RPBE ΔSCF on r2SCAN+rVV10 geometries gives a surface Co atom (bonded to 9 Co, and to C of the adsorbate; 0.1 Å above the adsorbate-free surface's top heavy atom) beside intact adsorbed W(CO)6 on adsorbate-free Co(0001) (coverage 1.19 per nm²) (remark: its lab check passed, but had no case like this; at best metastable, as a reacted form is lower; about the mean of a spin-split line) a Co 2p3/2 BE shift from the substrate signal of 0.10 eV.